First-principles data

| formula | case | method | remark | bond distance of the new O–Cu bond in the final state [Å] | bond distance of the new H–O bond in the final state [Å] |
|---|---|---|---|---|---|
| unpassivated CuO(111) surface | ligand transfer O* + Hacac → O-H* + acac*, which hands acac to a top Cu atom (originally bonded to 3 O), 1.39 nm² slab cell | r2SCAN+rVV10 | r2SCAN+rVV10 distorts this crystal's cell | 1.96 | 1.00 |